the gas-phase ion-pair formation e⁻ + C2F5Cl → CF2Cl⁺ + CF3⁻ + e⁻ (parent molecule: chloropentafluoroethane) was studied in ωB97M-V//ωB97X-D3(BJ) (remark: not checked against measurements), where its thermochemical onset at 0 K equals 10.57 eV. (3-aminopropyl)triethoxysilane adsorbed on amorphous SiO2 with 4.1 OH per nm² (1.45 nm² cell, gas at 10 Pa) was studied in transition-state theory on HSE06-D3(BJ)//r2SCAN+rVV10 (remark: not checked against measurements; one patch of a glass that a learned potential made; the slab has a lower form), where its log10 of the equilibrium site occupancy (fraction of sites) by the intact molecule at 250 °C, neglecting reactions equals -0.9. Within HSE06, missing O atom near the interface of amorphous Al2O3 with amorphous InGa3Zn2O8 (layer: amorphous InGa3Zn2O8, distance from interface 2: 5.0 Å, bonded atoms: 2 Ga + 2 Zn, Fermi level: VBM of a-InGa3Zn2O8, reference: O2 molecules) (remark: one site in one model; not checked against measurements) is found to have a defect formation energy in charge state +1 of 1.33 eV and a defect formation energy in charge state 0 of 3.78 eV. Within r²SCAN, shear displacement of 1/2[1-10] across the (111) slip plane in cubic zirconium nitride [Fm-3m] (remark: not checked against measurements) is found to have a γ_usf, relaxed parallel as well as perpendicular to the slip plane of 1498 mJ/m² and a fraction of the full slip at which the generalized stacking fault energy peaks, also relaxed laterally of 0.29.